{"compound": "As2CuSc", "space_group": "I4/mmm, #139", "method": "DFT-r2SCAN", "Sc 3d PDOS at EF (states/eV/Sc atom)": 0.17, "Cu 3d PDOS at EF (states/eV/Cu atom)": 0.077, "As 4s PDOS at EF (states/eV/As atom)": 0.021, "As 4p PDOS at EF (states/eV/As atom)": 0.21}
{"compound": "GeNb9Ni4", "space_group": "I4/mcm, #140", "method": "DFT-r2SCAN", "Nb 4d PDOS at EF (states/eV/Nb atom)": 0.95, "Ni 3d PDOS at EF (states/eV/Ni atom)": 0.79, "Ge 4s PDOS at EF (states/eV/Ge atom)": 0.023, "Ge 4p PDOS at EF (states/eV/Ge atom)": 0.077}
{"compound": "B2C2La", "space_group": "P4/mbm, #127", "method": "DFT-r2SCAN", "La 5d PDOS at EF (states/eV/La atom)": 0.47, "La 4f PDOS at EF (states/eV/La atom)": 0.081, "B 2p PDOS at EF (states/eV/B atom)": 0.088, "C 2p PDOS at EF (states/eV/C atom)": 0.049}
{"compound": "Au10BiLa", "space_group": "Pmmm, #47", "method": "DFT-r2SCAN", "La 5d PDOS at EF (states/eV/La atom)": 0.61, "La 4f PDOS at EF (states/eV/La atom)": 0.14, "Au 5d PDOS at EF (states/eV/Au atom)": 0.087, "Bi 6s PDOS at EF (states/eV/Bi atom)": 0.008, "Bi 6p PDOS at EF (states/eV/Bi atom)": 1.07}
{"compound": "Al2Pd8Se", "space_group": "P4/mmm, #123", "method": "DFT-r2SCAN", "Pd 4d PDOS at EF (states/eV/Pd atom)": 0.21, "Al 3p PDOS at EF (states/eV/Al atom)": 0.084, "Se 4p PDOS at EF (states/eV/Se atom)": 0.46}
{"compound": "In4Ga5Sn", "space_group": "P4/nmm", "method": "DFT-r2SCAN", "In 5s PDOS at EF (states/eV/In atom)": 0.12, "In 5p PDOS at EF (states/eV/In atom)": 0.27, "Ga 4s PDOS at EF (states/eV/Ga atom)": 0.096, "Ga 4p PDOS at EF (states/eV/Ga atom)": 0.25, "Sn 5s PDOS at EF (states/eV/Sn atom)": 0.044, "Sn 5p PDOS at EF (states/eV/Sn atom)": 0.80}
{"compound": "Mo2Se4Tc", "space_group": "P-1, #2", "method": "DFT-r2SCAN", "Mo 4d PDOS at EF (states/eV/Mo atom)": 0.25, "Tc 4d PDOS at EF (states/eV/Tc atom)": 0.090, "Se 4p PDOS at EF (states/eV/Se atom)": 0.098}
{"compound": "Ag3Cl8Mn", "space_group": "C2/m, #12", "method": "r²SCAN+U+rVV10", "Ag 4d PDOS at EF (states/eV/Ag atom)": 0.48, "Mn 3d PDOS at EF (states/eV/Mn atom)": 0.18, "Cl 3p PDOS at EF (states/eV/Cl atom)": 0.38}
{"compound": "As3HfZr2", "space_group": "Immm, #71", "method": "DFT-r2SCAN", "Hf 5d PDOS at EF (states/eV/Hf atom)": 0.56, "Zr 4d PDOS at EF (states/eV/Zr atom)": 0.85, "As 4s PDOS at EF (states/eV/As atom)": 0.010, "As 4p PDOS at EF (states/eV/As atom)": 0.10}
{"compound": "CaPdSb2", "space_group": "Cmcm, #63", "method": "r²SCAN+rVV10", "Ca 3d PDOS at EF (states/eV/Ca atom)": 0.18, "Pd 4d PDOS at EF (states/eV/Pd atom)": 0.27, "Sb 5s PDOS at EF (states/eV/Sb atom)": 0.046, "Sb 5p PDOS at EF (states/eV/Sb atom)": 0.37}
{"compound": "GaMgRh", "space_group": "P-6m2, #187", "method": "DFT-r2SCAN", "Rh 4d PDOS at EF (states/eV/Rh atom)": 0.40, "Ga 4s PDOS at EF (states/eV/Ga atom)": 0.078, "Ga 4p PDOS at EF (states/eV/Ga atom)": 0.34}
{"compound": "BaScSe2", "space_group": "R-3m, #166", "method": "r²SCAN+rVV10", "Ba 5d PDOS at EF (states/eV/Ba atom)": 0.56, "Sc 3d PDOS at EF (states/eV/Sc atom)": 1.19, "Se 4p PDOS at EF (states/eV/Se atom)": 0.056}
{"compound": "Ag3Br6Cl2Tc", "space_group": "C2/m, #12", "method": "r²SCAN+rVV10", "Ag 4d PDOS at EF (states/eV/Ag atom)": 0.65, "Tc 4d PDOS at EF (states/eV/Tc atom)": 0.24, "Br 4p PDOS at EF (states/eV/Br atom)": 0.33, "Cl 3p PDOS at EF (states/eV/Cl atom)": 0.73}
{"compound": "SrW2Si2C", "space_group": "P4/mmm", "method": "DFT-r2SCAN", "Sr 4d PDOS at EF (states/eV/Sr atom)": 0.19, "W 5d PDOS at EF (states/eV/W atom)": 0.77, "Si 3p PDOS at EF (states/eV/Si atom)": 0.29, "C 2p PDOS at EF (states/eV/C atom)": 0.20}
{"compound": "Ta5WMo4", "space_group": "P4/mmm", "method": "DFT-r2SCAN", "Ta 5d PDOS at EF (states/eV/Ta atom)": 0.41, "W 5d PDOS at EF (states/eV/W atom)": 0.65, "Mo 4d PDOS at EF (states/eV/Mo atom)": 0.63}
{"compound": "C4RuSc3", "space_group": "C2/m, #12", "method": "DFT-r2SCAN", "Sc 3d PDOS at EF (states/eV/Sc atom)": 0.22, "Ru 4d PDOS at EF (states/eV/Ru atom)": 0.48, "C 2p PDOS at EF (states/eV/C atom)": 0.17}
{"compound": "Au4Ca2Ge3Zn", "space_group": "P-4m2, #115", "method": "DFT-r2SCAN", "Ca 3d PDOS at EF (states/eV/Ca atom)": 0.39, "Au 5d PDOS at EF (states/eV/Au atom)": 0.12, "Zn 3d PDOS at EF (states/eV/Zn atom)": 0.007, "Ge 4s PDOS at EF (states/eV/Ge atom)": 0.049, "Ge 4p PDOS at EF (states/eV/Ge atom)": 0.51}
{"compound": "Fe2CoAlC", "space_group": "P4/mmm", "method": "DFT-r2SCAN", "Fe 3d PDOS at EF (states/eV/Fe atom)": 0.76, "Co 3d PDOS at EF (states/eV/Co atom)": 1.08, "Al 3p PDOS at EF (states/eV/Al atom)": 0.11, "C 2p PDOS at EF (states/eV/C atom)": 0.086}
{"compound": "B2GaRu5Ti2", "space_group": "P4/mbm, #127", "method": "DFT-r2SCAN", "Ti 3d PDOS at EF (states/eV/Ti atom)": 0.51, "Ru 4d PDOS at EF (states/eV/Ru atom)": 0.71, "Ga 4s PDOS at EF (states/eV/Ga atom)": 0.005, "Ga 4p PDOS at EF (states/eV/Ga atom)": 0.15, "B 2p PDOS at EF (states/eV/B atom)": 0.076}
{"compound": "CuHf4Mn", "space_group": "P4/mmm, #123", "method": "DFT-r2SCAN", "Hf 5d PDOS at EF (states/eV/Hf atom)": 0.57, "Mn 3d PDOS at EF (states/eV/Mn atom)": 0.63, "Cu 3d PDOS at EF (states/eV/Cu atom)": 0.070}
{"compound": "Pd3S4Sr", "space_group": "Pm-3n, #223", "method": "DFT-r2SCAN", "Sr 4d PDOS at EF (states/eV/Sr atom)": 0.009, "Pd 4d PDOS at EF (states/eV/Pd atom)": 0.061, "S 3p PDOS at EF (states/eV/S atom)": 0.060}
{"compound": "AuRhSr2", "space_group": "Amm2, #38", "method": "DFT-r2SCAN", "Sr 4d PDOS at EF (states/eV/Sr atom)": 0.17, "Rh 4d PDOS at EF (states/eV/Rh atom)": 0.36, "Au 5d PDOS at EF (states/eV/Au atom)": 0.043}
{"compound": "SrMg3Sn2", "space_group": "C2/m", "method": "DFT-r2SCAN", "Sr 4d PDOS at EF (states/eV/Sr atom)": 0.24, "Sn 5s PDOS at EF (states/eV/Sn atom)": 0.013, "Sn 5p PDOS at EF (states/eV/Sn atom)": 0.53}
{"compound": "La6CSe5", "space_group": "C2/m", "method": "r²SCAN+rVV10", "La 5d PDOS at EF (states/eV/La atom)": 0.69, "La 4f PDOS at EF (states/eV/La atom)": 0.12, "C 2p PDOS at EF (states/eV/C atom)": 0.073, "Se 4p PDOS at EF (states/eV/Se atom)": 0.058}